DFT results

| Compound | Symmetry | Case | Functional | Result |
|---|---|---|---|---|
| IrAlF₆ | R3̄, rhombohedral | neutral Ir vacancy, periodic cell with 32 atoms | r²SCAN | calculated gap between filled and empty levels 0.740 eV |
| HfGeO4 | I41/a | Pd substituting for Hf, 1 in 8 | RS-DDH | calculated gap between filled and empty levels 3.052 eV |
| copper(III) fluoride (CuF₃) | P6₃22, hexagonal | Ag dopant on a Cu site, substitution level 1/6 | PBEsol | calculated gap between filled and empty levels 0.000 eV |
| K₂NiPbN₆O₁₂ | Fm3̄, cubic | neutral N vacancy, periodic cell with 44 atoms | vdW-DF-cx | calculated gap between filled and empty levels 0.135 eV |
| CuWO₃F₂ | P2₁/m, monoclinic | Ag dopant on a Cu site, substitution level 1/4 | HSE06 | calculated gap between filled and empty levels 2.539 eV; net spin moment of the cell 3.997 μB; largest spin moment on one atom 0.815 μB |
| In₄Ga₂PAs₅ | C2, monoclinic | neutral P antisite on the In site (next to 3 As and 1 P), periodic cell with 36 atoms | r²SCAN | calculated gap between filled and empty levels 0.000 eV |
| Rb₂VAs₂ | Ibam, orthorhombic | - | r²SCAN | calculated gap between filled and empty levels 0.117 eV |
| tungsten tetrachloride (WCl₄) | C2/m, monoclinic | - | HSE06 | calculated gap between filled and empty levels 1.131 eV |
| C40 tungsten disilicide | - | Fe dopant on a W site, substitution level 1/9 | HSE06 | calculated gap between filled and empty levels 0.000 eV; net spin moment of the cell 2 μB; largest spin moment on one atom 2.548 μB |
| LaRhC₂ | P4₁, tetragonal | - | r2SCAN-L | calculated gap between filled and empty levels 0.000 eV |
| hexalithium uranate (Li₆UO₆) | R3̄m, rhombohedral | N dopant on an O site, substitution level 1/24 | DD-r2SCANH | calculated gap between filled and empty levels 3.901 eV; net spin moment of the cell 1 μB; largest spin moment on one atom 0.497 μB |
| HfZr₂Pt₄Sb₄ | I4̄2m, tetragonal | neutral Sb vacancy (4-fold site), periodic cell with 33 atoms | vdW-DF2 | calculated gap between filled and empty levels 0.000 eV |
| CdIn2S2Se2 | C2 | Pb substituting for In (site 1 of 2), 1 in 10 | r2SCAN+rVV10 | calculated gap between filled and empty levels 0.233 eV |
| In₂GaAs₃ | R3, rhombohedral | Sn dopant on an In site (site 2 of 2), substitution level 1/8 | r²SCAN | calculated gap between filled and empty levels 0.000 eV |
| Rb2NiBr5 | I4mm | - | HSE06 | calculated gap between filled and empty levels 1.045 eV; largest spin moment on one atom 1.147 μB |
| MgCu₂SiS₄ | Pmn2₁, orthorhombic | Hf dopant on a Cu site, substitution level 1/8 | r²SCAN | calculated gap between filled and empty levels 0.658 eV |